Simulation summary

NiS4Zr2 in Cm (ε_[010] = -1.5%, uniaxial) was studied in BEEF-vdW, where its strain energy Es equals 2.013 meV atom⁻¹ and its uniaxial normal stress (compression negative) equals -2.095 GPa. Within r²SCAN, As4Ca3N2Sr3 in P-62m is found to have a ρ_calc of 3.986 g/cc, an average nearest-neighbor distance of 2.516 Å, a lattice parameter a of 7.613 Å, a unit-cell edge length c of 5.900 Å and a d_avg (N site to first-shell neighbours) of 1.870 Å. Within PET-OMat-S (machine-learned potential), PdSi2V2 in P4/mbm ((001)-plane biaxial strain: -2.25%) is found to have an average volume per atom of 13.4 A^3/atom. Within GGA-PBEsol, TiMnO4 in P21/c is found to have an enthalpy of formation of -2.43 eV/atom. Within r²SCAN, Ba2BiO2ScTe3 in Cm is found to have a CBM effective mass of 0.82 m_0. Within r²SCAN, Co3Ni2Pt6Rh in I4/mmm (remark: doubtful; without LO-TO splitting) is found to have a highest Γ-point phonon frequency of 248 cm-1. C3Ge3Pb4 in R3m was studied in r²SCAN, where its ρ_calc equals 8.199 g/cc, its average nearest-neighbor distance equals 2.258 Å, its lattice parameter a equals 3.392 Å, its unit-cell edge length c equals 66.03 Å and its d_avg (Pb site to first-shell neighbours) equals 2.868 Å. Within r2SCAN-L, CoGaRuV in F-43m is found to have an enthalpy of formation of -0.36 eV/atom. Ag4SeF2 in P2/m was studied in vdW-DF-cx, where its near-Fermi-level density of states (DOS, window half-width ≈ 0.2 eV) equals 0.143 states/eV per atom and its relative energy E_rel (reference: I4/mmm structure) equals -176.4 meV atom⁻¹. Within GGA-PBEsol, IrLi2Mg in F-43m is found to have a near-Fermi-level density of states (DOS, window half-width ≈ 0.2 eV) of 0.332 states/eV per atom, a modulus of rigidity (Hill average) of 25.29 GPa, a VRH Young's modulus of 67.62 GPa, a relative energy E_rel (reference: I4/mmm structure) of -40.90 meV atom⁻¹ and a VRH Poisson's ratio of 0.337. F in Fmmm (pressure: 6 GPa) was studied in r2SCAN+D3(BJ), where its CBM effective mass equals 1.11 m_0. Within GGA-PBEsol, ilmenite-type O3SnZn in R-3 (ε_[0001] = -2%, uniaxial) is found to have a CBM effective mass of 0.19 m_0.